formula & space group & method & result \\
\hline
CoNi$_{4}$Be & P4/mmm, #123 & OFR2 & calculated band gap 0.00 eV \\
In3S4 & R-3m & r2SCAN & optical transmission window width above the lowest-energy plasmon 1.02 eV; width of the energy window where the principal components of Re ε differ in sign 1.00 eV; chroma 13; lightness index L* 52; CIELAB a* 8; CIELAB yellow-blue coordinate b* -11 \\